First-principles data

1. BaGa$_2$B$_2$O$_7$ (space group Cmcm), neutral gallium-site vacancy (VGa), 24-atom cell, from the pure elements: hybrid DFT (HSE06) (remark: doubtful: it includes the strain energy of another functional's geometry) formation energy 10.54 eV
2. Zr$_6$B$_2$CS$_3$ (space group P$\bar{1}$), neutral hydrogen interstitial defect (H$_\text{i}$), 36-atom cell, from the pure elements: DFT (r2SCAN) formation energy 0.23 eV
3. Ga$_6$P$_4$AsSb (space group Pm), neutral antisite antimony on the gallium sublattice (SbGa) (site 1 of 6), 24-atom cell, from the pure elements: r2SCAN+D3(BJ) (remark: doubtful: it includes the strain energy of another functional's geometry) formation energy 2.83 eV
4. In$_2$Ga$_4$AlSb$_7$ (space group Imm2), neutral antisite gallium on the indium sublattice (GaIn), 28-atom cell, from the pure elements: r2SCAN+SOC (remark: doubtful: it includes the strain energy of another functional's geometry) formation energy 0.01 eV
5. CsK3Au2Sb2 (space group Pm), neutral Cs vacancy, 32-atom cell, from the pure elements: DFT (r2SCAN) formation energy 1.51 eV
6. Pb$_4$S$_3$Se (space group Cmmm), neutral lead-site vacancy (VPb) (site 2 of 4), 32-atom cell, from the pure elements: r2SCAN+rVV10 (remark: doubtful: it includes the strain energy of another functional's geometry) formation energy 2.86 eV
7. Pb$_6$SnS$_3$Se$_4$ (space group P1), neutral antisite sulfur on the lead sublattice (SPb) (site 1 of 6), 28-atom cell, from the pure elements: PET-OMat-S (machine-learned potential) formation energy 2.19 eV
8. Y$_2$ScN$_3$ (space group Cmc2$_1$), neutral copper interstitial defect (Cu$_\text{i}$), 36-atom cell, from the pure elements: hybrid DFT (HSE06) (remark: doubtful: it includes the strain energy of another functional's geometry) formation energy 3.03 eV
9. AgCd3PS6 (space group Cc), neutral Cd interstitial, 44-atom cell, from the pure elements: WC (remark: doubtful: it includes the strain energy of another functional's geometry) formation energy 0.64 eV
10. Na$_2$YScSe$_4$ (space group P2/m), neutral scandium-site vacancy (VSc), 32-atom cell, from the pure elements: DFT (r2SCAN) formation energy 8.50 eV
11. Sn$_5$SiGe$_6$ (space group P1), neutral antisite germanium on the tin sublattice (GeSn) (next to 1 Ge, 2 Si and 1 Sn), 24-atom cell, from the pure elements: DFT-LDA (remark: doubtful: it includes the strain energy of another functional's geometry) formation energy 0.05 eV
12. Sr$_2$Au$_4$ZnGe$_3$ (space group P$\bar{4}$m2), neutral germanium self-interstitial (Ge$_\text{i}$), 30-atom cell, from the pure elements: PET-OMat-S (machine-learned potential) formation energy 1.75 eV
13. Cu$_2$GeTe$_3$ (space group Cc), neutral hydrogen interstitial defect (H$_\text{i}$), 36-atom cell, from the pure elements: TM (remark: doubtful: it includes the strain energy of another functional's geometry) formation energy 0.94 eV
14. Mo$_4$Pt$_3$Ag (space group Cmm2), neutral silver-site vacancy (VAg), 32-atom cell, from the pure elements: MACE-MPA-0 (machine-learned potential) formation energy 0.89 eV
15. Pb$_8$SSe$_6$Te (space group Cmmm), neutral selenium-site vacancy (VSe) (site 2 of 2), 32-atom cell, from the pure elements: r2SCAN-L (remark: doubtful: it includes the strain energy of another functional's geometry) formation energy 2.49 eV
16. InGa2Al2N5 (space group Imm2), neutral Ga vacancy, 30-atom cell, from the pure elements: DFT (PBEsol) formation energy 7.54 eV